With DFT-PBEsol, we obtain for NaAuSe (space group Cmme) a K0 of 24 GPa.

Calculations on Co2AgCu3Al2 (space group R3m) with SevenNet-l3i5 (machine-learned potential) yield a K0 of 123 GPa.

With MACE-MPA-0 (machine-learned potential), we obtain for Nb4Si2BC (space group P312) a K0 of 152 GPa.

With DFT-PBEsol, we obtain for HgZn3Se3Te (space group R3m) a K0 of 56 GPa.